the reaction Ir(MeCp)(chd)* → Ir(MeCp)* + chd* on Ir(211) precovered with 5.5 H per nm² (1.82 nm² cell, chd: 1,3-cyclohexadiene) was studied in RPBE//rev-vdW-DF2, where its transition-state level on the energy profile, with the gas-phase reactant as zero equals 0.03 eV.